Simulation summary

Compound, Symmetry, Case, Method, Remark, Result
rutile TiO2, P42/mnm, "Rh on Ti's site, net spin 3 μB at charge +2 and 2 μB at charge +1", DFT-HSE06, depends on the cell's size; such values missed their lab check, "effective phonon energy ħΩ in charge state +2, along the +2/+1 configuration coordinate 27 meV; ΔE_rel at q = +1, initial geometry q = +2 0.82 eV; electron–phonon coupling strength (Huang–Rhys factor) in charge state +1, from the geometry of charge state +2 29; effective phonon energy ħΩ in charge state +1, along the +2/+1 configuration coordinate 22 meV; spectral width of the emission at T = 0 K (e⁻ capture, initial q = +2) 0.43 eV"
wurtzite GaN, -, "complex formed by a vacancy on the nitrogen sublattice and substitutional iron on the gallium site (V(N)–Fe(Ga)), total spin moment of 5 μB in the +3 charge state and 4 μB in the +2 charge state, with a metastable structure in the +2 charge state", DFT-r2SCAN, one charge would lose its carrier to a band; such values missed their lab check, "effective phonon energy ħΩ in charge state +3, along the +3/+2 configuration coordinate 18 meV; ΔE_rel at q = +2, initial geometry q = +3 1.04 eV; electron–phonon coupling strength (Huang–Rhys factor) in charge state +2, from the geometry of charge state +3 49; effective phonon energy ħΩ in charge state +2, along the +3/+2 configuration coordinate 19 meV; spectral width of the emission at T = 0 K (e⁻ capture, initial q = +3) 0.38 eV"
ZrSiO4, I41/amd, "Al on Si's site, net spin 2 μB at charge +1 and 1 μB at charge 0", DD-r2SCAN, the same atoms are lower as another defect; such values missed their lab check, "effective phonon energy ħΩ in charge state +1, along the +1/0 configuration coordinate 36 meV; ΔE_rel at q = 0, initial geometry q = +1 1.29 eV; electron–phonon coupling strength (Huang–Rhys factor) in charge state 0, from the geometry of charge state +1 27; effective phonon energy ħΩ in charge state 0, along the +1/0 configuration coordinate 41 meV"
α-Al2O3, R-3c, "C on Al's site, net spin 2 μB at charge +3 and 1 μB at charge +2", DFT-HSE06, such values missed their lab check, "effective phonon energy ħΩ in charge state +3, along the +3/+2 configuration coordinate 55 meV; ΔE_rel at q = +2, initial geometry q = +3 1.28 eV; electron–phonon coupling strength (Huang–Rhys factor) in charge state +2, from the geometry of charge state +3 18; effective phonon energy ħΩ in charge state +2, along the +3/+2 configuration coordinate 61 meV; spectral width of the emission at T = 0 K (e⁻ capture, initial q = +3) 0.62 eV"
zinc-blende ZnS, F-43m, "Ag on Zn's site, net spin 2 μB at charge +1 and 1 μB at charge 0", DD-r2SCAN, such values missed their lab check, "effective phonon energy ħΩ in charge state +1, along the +1/0 configuration coordinate 14 meV; ΔE_rel at q = 0, initial geometry q = +1 0.20 eV; electron–phonon coupling strength (Huang–Rhys factor) in charge state 0, from the geometry of charge state +1 9.3; effective phonon energy ħΩ in charge state 0, along the +1/0 configuration coordinate 16 meV; spectral width of the emission at T = 0 K (e⁻ capture, initial q = +1) 0.17 eV"
beta-Si3N4, -, "complex formed by oxygen in an interstitial position and substitutional oxygen on the nitrogen site (O(i)–O(N)), N site, CN = 3 (Si), d_avg = 1.73 Å, M = 1 μB (q = 0), 0 μB (q = -1)", DD-r2SCAN, such values missed their lab check, "effective phonon energy ħΩ in charge state 0, along the 0/-1 configuration coordinate 42 meV; ΔE_rel at q = -1, initial geometry q = 0 1.41 eV; electron–phonon coupling strength (Huang–Rhys factor) in charge state -1, from the geometry of charge state 0 31; effective phonon energy ħΩ in charge state -1, along the 0/-1 configuration coordinate 41 meV; spectral width of the emission at T = 0 K (e⁻ capture, initial q = 0) 0.54 eV"
diamond cubic Si, Fd-3m, "complex formed by a substitutional zinc impurity and a substitutional selenium impurity (Zn(Si)–Se(Si)), total magnetic moment 1 μB for q = +1 and 0 μB for q = 0", DD-r2SCAN, such values missed their lab check, "effective phonon energy ħΩ in charge state +1, along the +1/0 configuration coordinate 23 meV; ΔE_rel at q = 0, initial geometry q = +1 0.11 eV; electron–phonon coupling strength (Huang–Rhys factor) in charge state 0, from the geometry of charge state +1 4.2; effective phonon energy ħΩ in charge state 0, along the +1/0 configuration coordinate 27 meV; spectral width of the emission at T = 0 K (e⁻ capture, initial q = +1) 0.14 eV"
bixbyite In2O3, Ia-3, "Se on O's site, net spin 0 μB at charge +6 and 1 μB at charge +5", DFT-r2SCAN, it has rearranged away from the named sites; one charge is never the lowest (negative U); an unsure charge correction; one vibration describes it poorly; such values missed their lab check, "effective phonon energy ħΩ in charge state +6, along the +6/+5 configuration coordinate 52 meV; effective phonon energy ħΩ in charge state +5, along the +6/+5 configuration coordinate 30 meV"
monoclinic ZrO2, -, "substitutional gold on the zirconium site (Au(Zr)), total spin moment of 1 μB in the +2 charge state and 0 μB in the +1 charge state, with a metastable structure in the +1 charge state", DFT-HSE06, such values missed their lab check, "effective phonon energy ħΩ in charge state +2, along the +2/+1 configuration coordinate 34 meV; ΔE_rel at q = +1, initial geometry q = +2 1.18 eV; electron–phonon coupling strength (Huang–Rhys factor) in charge state +1, from the geometry of charge state +2 27; effective phonon energy ħΩ in charge state +1, along the +2/+1 configuration coordinate 38 meV; spectral width of the emission at T = 0 K (e⁻ capture, initial q = +2) 0.56 eV"
monoclinic HfO2, -, "complex formed by a vacancy on the oxygen sublattice and substitutional strontium on the hafnium site (V(O)–Sr(Hf)), O site, CN = 3 (Hf), d_avg = 2.08 Å, M = 1 μB (q = +1), 0 μB (q = 0)", HISS, one charge is never the lowest (negative U); such values missed their lab check, "effective phonon energy ħΩ in charge state +1, along the +1/0 configuration coordinate 28 meV; ΔE_rel at q = 0, initial geometry q = +1 1.49 eV; electron–phonon coupling strength (Huang–Rhys factor) in charge state 0, from the geometry of charge state +1 44; effective phonon energy ħΩ in charge state 0, along the +1/0 configuration coordinate 30 meV; spectral width of the emission at T = 0 K (e⁻ capture, initial q = +1) 0.56 eV"
tetragonal SrTiO3, -, "vacancy on the strontium sublattice (V(Sr)), total magnetic moment 1 μB for q = -1 and 0 μB for q = -2", DFT-HSE06, one charge is never the lowest (negative U); depends on the cell's size; may include a distortion of the host itself; such values missed their lab check, "effective phonon energy ħΩ in charge state -1, along the -1/-2 configuration coordinate 19 meV; ΔE_rel at q = -2, initial geometry q = -1 1.40 eV; electron–phonon coupling strength (Huang–Rhys factor) in charge state -2, from the geometry of charge state -1 56; effective phonon energy ħΩ in charge state -2, along the -1/-2 configuration coordinate 21 meV; spectral width of the emission at T = 0 K (e⁻ capture, initial q = -1) 0.50 eV"
bixbyite Sc2O3, -, "substitutional magnesium on the scandium site (Mg(Sc)), 6-fold O-coordinated Sc site, mean distance 2.12 Å, total magnetic moment 1 μB for q = 0 and 0 μB for q = -1, metastable configuration for q = 0", DFT-HSE06, the same atoms are lower as another defect; such values missed their lab check, "effective phonon energy ħΩ in charge state 0, along the 0/-1 configuration coordinate 40 meV; ΔE_rel at q = -1, initial geometry q = 0 1.44 eV; electron–phonon coupling strength (Huang–Rhys factor) in charge state -1, from the geometry of charge state 0 26; effective phonon energy ħΩ in charge state -1, along the 0/-1 configuration coordinate 51 meV; spectral width of the emission at T = 0 K (e⁻ capture, initial q = 0) 0.67 eV"
cubic GaP, -, "substitutional lithium on the gallium site (Li(Ga)), total magnetic moment 1 μB for q = -1 and 0 μB for q = -2", HISS, such values missed their lab check, "effective phonon energy ħΩ in charge state -1, along the -1/-2 configuration coordinate 20 meV; ΔE_rel at q = -2, initial geometry q = -1 0.39 eV; electron–phonon coupling strength (Huang–Rhys factor) in charge state -2, from the geometry of charge state -1 15; effective phonon energy ħΩ in charge state -2, along the -1/-2 configuration coordinate 25 meV; spectral width of the emission at T = 0 K (e⁻ capture, initial q = -1) 0.23 eV"
HfZrO4, Pc, "Ti on Hf's site, net spin 2 μB at charge +2 and 1 μB at charge +1", DFT-HSE06, the same atoms are lower as another defect; such values missed their lab check, "effective phonon energy ħΩ in charge state +2, along the +2/+1 configuration coordinate 32 meV; ΔE_rel at q = +1, initial geometry q = +2 1.30 eV; electron–phonon coupling strength (Huang–Rhys factor) in charge state +1, from the geometry of charge state +2 34; effective phonon energy ħΩ in charge state +1, along the +2/+1 configuration coordinate 34 meV; spectral width of the emission at T = 0 K (e⁻ capture, initial q = +2) 0.56 eV"
rock-salt MgO, -, "substitutional iron on the magnesium site (Fe(Mg)), total magnetic moment 4 μB for q = +2 and 5 μB for q = +1", DFT-r2SCAN, such values missed their lab check, "effective phonon energy ħΩ in charge state +2, along the +2/+1 configuration coordinate 56 meV; ΔE_rel at q = +1, initial geometry q = +2 1.37 eV; electron–phonon coupling strength (Huang–Rhys factor) in charge state +1, from the geometry of charge state +2 21; effective phonon energy ħΩ in charge state +1, along the +2/+1 configuration coordinate 59 meV; spectral width of the emission at T = 0 K (e⁻ capture, initial q = +2) 0.76 eV"
ceria (CeO2), -, "substitutional scandium on the cerium site (Sc(Ce)), total magnetic moment 2 μB for q = +1 and 1 μB for q = 0", DD-r2SCAN, the same atoms are lower as another defect; such values missed their lab check, "effective phonon energy ħΩ in charge state +1, along the +1/0 configuration coordinate 30 meV; ΔE_rel at q = 0, initial geometry q = +1 1.30 eV; electron–phonon coupling strength (Huang–Rhys factor) in charge state 0, from the geometry of charge state +1 37; effective phonon energy ħΩ in charge state 0, along the +1/0 configuration coordinate 32 meV"
cassiterite (SnO2), -, "substitutional gallium on the tin site (Ga(Sn)), total magnetic moment 1 μB for q = 0 and 0 μB for q = -1", DFT-r2SCAN, such values missed their lab check, "effective phonon energy ħΩ in charge state 0, along the 0/-1 configuration coordinate 27 meV; ΔE_rel at q = -1, initial geometry q = 0 0.33 eV; electron–phonon coupling strength (Huang–Rhys factor) in charge state -1, from the geometry of charge state 0 4.8; effective phonon energy ħΩ in charge state -1, along the 0/-1 configuration coordinate 37 meV; spectral width of the emission at T = 0 K (e⁻ capture, initial q = 0) 0.37 eV"
rhombohedral LaAlO3, R-3c, "vacancy on the lanthanum sublattice (V(La)), total magnetic moment 2 μB for q = -1 and 1 μB for q = -2", DFT-HSE06, such values missed their lab check, "effective phonon energy ħΩ in charge state -1, along the -1/-2 configuration coordinate 20 meV; ΔE_rel at q = -2, initial geometry q = -1 1.22 eV; electron–phonon coupling strength (Huang–Rhys factor) in charge state -2, from the geometry of charge state -1 42; effective phonon energy ħΩ in charge state -2, along the -1/-2 configuration coordinate 24 meV"